DFT results

Within r2SCAN+rVV10, La2Sc2CBi2 (I4/mmm) is found to have a carbon 2p band centre (filled states only, Fermi level at zero) of -2.48 eV, an electron occupation of the 6s subshell per bismuth atom of 1.6, a bismuth 6s band centre (filled states only, Fermi level at zero) of -11.38 eV, an electron occupation of the 6p subshell per bismuth atom of 3.7 and a bismuth 6p band centre (filled states only, Fermi level at zero) of -2.95 eV.
SnHf3C2 (P6_3/mmc) was studied in r2SCAN meta-GGA, where its carbon 2p band centre (filled states only, Fermi level at zero) equals -3.73 eV.
Within r2SCAN meta-GGA, Cr4GaCuSe8 (F-43m) is found to have a chromium 3d band centre (filled states only, Fermi level at zero) of -2.30 eV, an electron occupation of the 4p subshell per selenium atom of 4.6 and a selenium 4p band centre (filled states only, Fermi level at zero) of -3.18 eV.
HfNbSi2P2 (P4mm) was studied in r2SCAN meta-GGA, where its phosphorus 3p band centre (filled states only, Fermi level at zero) equals -3.29 eV.
TiNp3Na4S8 (R-3m) was studied in r2SCAN meta-GGA, where its sulfur 3p band centre (filled states only, Fermi level at zero) equals -3.50 eV.
Y5AsSe4 (Immm) was studied in r2SCAN meta-GGA, where its selenium 4p band centre (filled states only, Fermi level at zero) equals -5.26 eV.
PtY4AsTe2 (P2/m) was studied in r2SCAN+rVV10, where its arsenic 4p band centre (filled states only, Fermi level at zero) equals -2.95 eV, its electron occupation of the 5s subshell per tellurium atom equals 1.7, its tellurium 5s band centre (filled states only, Fermi level at zero) equals -12.14 eV, its electron occupation of the 5p subshell per tellurium atom equals 4.6 and its tellurium 5p band centre (filled states only, Fermi level at zero) equals -3.73 eV.
PaK2I8 (C2/m) was studied in r2SCAN+rVV10, where its iodine 5p band centre (filled states only, Fermi level at zero) equals -2.57 eV.